{"formula": "CsPbTlCl6", "sg": "P312", "xc": "GGA-PBEsol", "mean atomic volume [Å³/atom]": 36.6}
{"formula": "(110)-oriented Cu1 Ta1 Zn2 surface", "sg": "P4mm, no. 99", "case": "4.0 Å thick film", "xc": "r²SCAN", "computed bandgap energy [eV]": 0.00}
{"formula": "Ag2ZnAlF7", "sg": "Imma", "case": "Hg substituting for Ag (8-fold site), 1 in 8", "xc": "B3PW91", "computed HOMO-LUMO gap [eV]": 1.410, "cell spin magnetic moment [μB]": 0.986, "maximum local spin moment [μB]": 0.507}
{"formula": "(110)-oriented Al1 Ga1 Pt1 Sc1 surface", "sg": "Cmc2_1, no. 36", "case": "11.5 Å thick film", "xc": "GGA-PBEsol", "surface energy σ [J m-2]": 1.95}
{"formula": "B2 NiAl", "sg": "Pm-3m", "xc": "GGA-PBEsol", "DOS within ~0.4 eV of E_F [states/eV per atom]": 0.442}
{"formula": "Co1 P2 Ru1", "sg": "P2_1/m, no. 11", "case": "neutral P-on-Co antisite defect, 32-atom supercell, referenced to the pure elements", "xc": "SOGGA", "remark": "doubtful: it includes the strain energy of another functional's geometry", "formation energy E_f [eV]": 2.59}
{"formula": "CaGa2B2O7", "sg": "R-3c", "xc": "r²SCAN", "effective mass of electrons [m₀]": 0.56}
{"formula": "K4InBr5", "sg": "I4/m", "xc": "PET-OMAD-S (machine-learned potential)", "VRH shear modulus G [GPa]": 7.40, "isotropic Young's modulus in the Voigt–Reuss–Hill (VRH) scheme [GPa]": 19.20, "elastic tensor component C11 [GPa]": 32.68, "elastic tensor component C12 [GPa]": 9.36, "elastic tensor component C13 [GPa]": 5.19, "elastic tensor component C33 [GPa]": 37.65}
{"formula": "Ir5 Pt1 W2", "sg": "Amm2, no. 38", "case": "Rh substituting for Ir (site 2 of 3), 1-in-20 replacement", "xc": "AM05", "remark": "doubtful: it includes the strain energy of another functional's geometry", "substitution energy [eV]": -0.04}
{"formula": "MnS2", "sg": "P63mc", "case": "sheet, 1 layer", "xc": "rev-vdW-DF2", "electron work function [eV]": 5.90}
{"formula": "Mg1 Ni1 Si3", "sg": "I4mm, no. 107", "case": "neutral Si-on-Mg antisite defect, 25-atom supercell, referenced to the pure elements", "xc": "r2SCAN-L", "remark": "doubtful: it includes the strain energy of another functional's geometry", "formation energy E_f [eV]": 1.47}
{"formula": "Be1 Mg1 Te4 Zn2", "sg": "Pm, no. 6", "xc": "HSE", "computed bandgap energy [eV]": 2.68}
{"formula": "Nb5Si3", "sg": "Fmmm", "case": "Ta substituting for Nb (11-fold site), 1 in 20", "xc": "optB88-vdW", "DOS within ~0.4 eV of E_F [states/eV per atom]": 0.426}
{"formula": "gallium(III) sulfide", "case": "Zn substituting for Ga (6-fold site) in a sheet, 1-in-16 replacement", "xc": "r²SCAN", "remark": "doubtful", "cell spin magnetic moment [μB]": 0.334, "maximum local spin moment [μB]": 0.062}
{"formula": "La2AgCu3Al4", "sg": "P-4m2", "case": "Pt substituting for Ag, 1 in 4", "xc": "GGA-PBEsol", "DOS within ~0.4 eV of E_F [states/eV per atom]": 0.653}
{"formula": "Hf3 S4 Se4 Ti1", "sg": "Cm, no. 8", "case": "2D slab, layer count 1", "xc": "rVV10", "hole eff. mass (directional harmonic avg.) [m₀]": 0.181}